TlMg2SbO6 (R3) by r2SCAN+rVV10 → calculated density 6.81 g/cm³, decomposition energy ΔE_d (compound minus competing phases) 5 meV atom⁻¹, cohesive energy per atom 4.62 eV atom⁻¹
Ag₂BeSnS₄ (I4̄2m, No. 121) by r2SCAN → bulk elastic modulus 66 GPa
Ti₆MnFe₁₄Si₇ (R3̄, No. 148) by r2SCAN → elastic shear modulus 162 GPa, Young's modulus (Y) 397 GPa
Ca₂LaTaO₆ (P1̄, No. 2) by r2SCAN → net spin moment 0.00 Bohr magnetons per atom
Sn3SbAs2 (P-3m1) by r2SCAN+rVV10, from the Fermi surface → ⟨ω_p⟩ 7.85 eV
LiInGaAsTe₂ (Imm2, No. 44) by r2SCAN+rVV10 → net spin moment 0.00 Bohr magnetons per atom
ordered Mg₀.₅Cd₀.₅Sb₂ (C2, No. 5) by r2SCAN+rVV10 → elastic shear modulus 15 GPa, Young's modulus (Y) 40 GPa
Ba₃CoN₃ (P6₃/m, No. 176) by HSE06 → calculated minimum direct band gap 0.39 eV
Li2Be2SiS5 (P1) by HSE06 → E_form -1.13 eV atom⁻¹
Rb₄NaLu₃Ta₂O₁₂ (C2, No. 5) by r2SCANh → net spin moment 0.00 Bohr magnetons per atom
ordered Zr₀.₂₅Ti₀.₇₅O₂ (P2/c, No. 13) by HSE06 → E_form -3.28 eV atom⁻¹
CuMg₃O₄ (P4₁22, No. 91) by r2SCAN+U+rVV10 → elastic shear modulus 107 GPa, Young's modulus (Y) 265 GPa
PbInSeI (R3m, No. 160), temperature: 300 by Boltzmann equation in PET-MAD, on a structure that the potential relaxed and DFT didn't → coherence fraction κ_C/κ_L at room temperature (MLIP, BTE) 13.00 %, relative weight of the four-phonon channel in the scattering of phonons that carry heat, from MLIP-based Boltzmann transport at room temperature 14.0 %, phonon mean free path at 50% cumulative lattice thermal conductivity at room temperature (BTE, machine-learning potential) 7.3 nm, BTE-calculated a-axis lattice thermal conductivity κ_L at room temperature using a machine learning potential (MLP) 0.70 W/m-K, lattice thermal conductivity κ_b at room temperature from BTE calculations with an ML potential 0.70 W/m-K, c-axis κ_lat at room temperature from Boltzmann transport with a machine-learned force field 0.47 W/m-K
CaV₂O₆ (C2/m, No. 12), temperature: 300 by Boltzmann equation in PET-MAD, on a structure that the potential relaxed and DFT didn't → direction-averaged lattice thermal conductivity at room temperature from the phonon BTE with a machine-learning interatomic potential 3.08 W/m-K, largest principal value of the lattice thermal conductivity tensor at room temperature (machine learning interatomic potential, phonon BTE) 5.13 W/m-K, smallest eigenvalue of κ_lat (ML potential, phonon BTE, T = 300 K) 1.55 W/m-K, κ_L,max/κ_L,min at room temperature (MLIP, BTE) 3.32, Tr(κ_L)/3 of the isotope-pure crystal at room temperature from the phonon Boltzmann equation with an ML interatomic potential 3.09 W/m-K, phonon ⟨Γ/ω⟩ at room temperature (MLIP, BTE) 5.44 %
ordered BaSn₁.₅Ge₁.₅ (P6̄m2, No. 187) by r2SCAN → E_form -0.40 eV atom⁻¹
SiTe₂ (Ibam, No. 72) by r2SCAN → calculated density 4.17 g/cm³, decomposition energy ΔE_d (compound minus competing phases) 24 meV atom⁻¹, cohesive energy per atom 3.15 eV atom⁻¹ [experimental value: SiTe2 (phase not stated): density 4.39 g/cm³]